Computed values

formula & space group & case & method & remark & result \\
\hline
Hg$_{3}$Hf$_{3}$Sc$_{5}$B$_{12}$N & P3m1 & - & r2SCAN meta-GGA & - & total magnetic moment per atom 0.00 μ_B/atom \\
Co$_{2}$Y$_{2}$CaSi$_{3}$O$_{12}$ & I4$_{1}$/acd & - & r²SCANh & - & heat of formation -3.06 eV per atom \\
Na2Ti4O9 & P-3c1 & - & r²SCAN+rVV10 & - & bulk elastic modulus 117 GPa \\
Fe$_{12}$ZnSr$_{12}$Ba$_{5}$N$_{24}$ & P1 & - & r2SCAN meta-GGA & - & mean atomic volume 18.6 A^3/atom \\
Pd$_{7}$ZnBrF$_{15}$ & P1 & - & r²SCAN0 & - & heat of formation -1.68 eV per atom \\
beryllium tantalum nitride Be$_{3}$TaN$_{3}$ & P-6m2 & - & r2SCAN meta-GGA & - & computed E$_{g}$^dir 2.07 eV \\
trititanium pentaoxide(301) & C2/m & - & r2SCAN meta-GGA & - & surface energy σ 1.13 J/m2 \\
yttrium niobium oxide YNb$_{3}$O$_{6}$ & P6$_{3}$22 & Va$_{\mathrm{Nb}}$ (q = 0) defect & r2SCAN meta-GGA & - & vacancy-induced change in total magnetic moment 1 μB \\
Ta-W-Mo-Al compound TaWMoAl & Pmmm & - & r2SCAN meta-GGA & - & modulus of rigidity (G) 123 GPa; elastic modulus (E) 313 GPa \\
bismuth oxyselenide & I4/mmm & - & HSE06 hybrid DFT & - & computed E$_{g}$^dir 2.13 eV \\
GeO$_{3}$H$_{2}$ & P2$_{1}$ & - & r²SCAN+rVV10 & - & computed E$_{g}$^dir 3.48 eV \\
Lu-Co-Ga compound Lu$_{2}$Co$_{2}$Ga & Immm & (001) slab & RPBE & relaxed again to a volume 8% larger than its try's & RPBE adsorption energy of N -1.39 eV \\